Computed values

## YNi$_{6}$Ge$_{4}$ [P$\bar{6}$m2]
r2SCAN meta-GGA results
phonon energy below which half of the resistivity at 77 K lies: 15 meV

## LaIrAs [I4$_{1}$md]
PBEsol+SOC results
phonon energy below which half of the resistivity at 77 K lies: 8.4 meV

## SrRh$_{2}$Sn$_{2}$ [P4/nmm]
PBEsol+SOC results
phonon energy below which half of the resistivity at 77 K lies: 7.3 meV

## CsCl-type TmCd [Pm-3m]
r2SCAN meta-GGA results
phonon energy below which half of the resistivity at 77 K lies: 9.4 meV

## Ba3Ga4Si2 [C2/m]
r2SCAN meta-GGA results
phonon energy below which half of the resistivity at 77 K lies: 8.9 meV

## DyCuPb [P63mc]
r2SCAN meta-GGA results
phonon energy below which half of the resistivity at 77 K lies: 12 meV

## Ca3Ir4Ge4 [I-43m]
PBEsol+SOC results
phonon energy below which half of the resistivity at 77 K lies: 10 meV

## MgCu4Sn [F-43m]
PBEsol+SOC results
phonon energy below which half of the resistivity at 77 K lies: 11 meV

## CeRh$_{3}$ [Pm$\bar{3}$m]
r2SCAN meta-GGA results
phonon energy below which half of the resistivity at 77 K lies: 14 meV

## Ti$_{3}$CSe [Cmcm]
r2SCAN meta-GGA results
phonon energy below which half of the resistivity at 77 K lies: 18 meV

## LaRuGe3 [I4mm]
r2SCAN meta-GGA results
phonon energy below which half of the resistivity at 77 K lies: 14 meV

## Heusler Ni$_{2}$ZrIn [Fm$\bar{3}$m]
r2SCAN meta-GGA results
phonon energy below which half of the resistivity at 77 K lies: 9.9 meV

## La3TiSb5 [P63/mcm]
r2SCAN meta-GGA results
phonon energy below which half of the resistivity at 77 K lies: 11 meV

## SrPd$_{2}$Ge$_{2}$ [I4/mmm]
r2SCAN meta-GGA results
phonon energy below which half of the resistivity at 77 K lies: 6.8 meV

## YPt$_{2}$Sn [P6$_{3}$/mmc]
r2SCAN meta-GGA results
phonon energy below which half of the resistivity at 77 K lies: 11 meV

## Heusler Ni$_{2}$ZrSn
r2SCAN meta-GGA results
phonon energy below which half of the resistivity at 77 K lies: 7.3 meV